Simulation summary

Crystal & Space group & Theory & Remark & Total-energy difference E − E(ordered R-3m) [meV per atom] \\
\hline
AgIn & P2/m & r²SCAN & doubtful & -9.324 \\